Calculated properties

Q: What does r²SCAN+rVV10 give for the reaction Sn-O + H2O → Sn-OH + H-O of one molecule with one Sn-O bond in ZnSnO$_3$ glass (at one 2.15 Å bond picked for a low transition state, with the attacked Sn bonded to 6 O, and the leaving O to 2 Sn and 1 Zn at angles of 102° and 103° to the bond, with the molecule beside it, before it reacts) (remark: a learned potential made the glass; other bonds change too)?
A: The distance from the attacked Sn to the leaving O is 2.10 Å, the distance from the attacked Sn to the molecule's O is 2.06 Å, the distance from the molecule's O to the transferred H is 1.03 Å and the distance from the leaving O to the transferred H is 2.31 Å.